Computed values

- Hf5SnSb2 (I4/mcm): r2SCAN+SOC (remark: doubtful: it includes the strain energy of another functional's geometry) energy of formation -0.5 eV/atom
- 211 MAX phase AlTa$_2$C (11$\bar{2}$0) surface, 7.7 Å film: r2SCAN+SOC work function 3.8 eV
- orthorhombic SrSnO3 (Pnma), S substituting for O (5-fold site), 4.17% S: GW (G0W0@r2SCAN) theoretical widest gap near the Fermi level 3.540 eV, theoretical gap between filled and empty levels 3.540 eV; vs experiment: undoped SrSnO3 (perovskite, Pnma): optical gap 4.06 eV
- Pd$_2$LaMg$_{10}$ (P$\bar{1}$, triclinic), neutral vacant Mg site (VMg) (10-fold site), 26-atom cell: r2SCAN density of states within about 0.4 eV of the Fermi level 0.519 states/eV per atom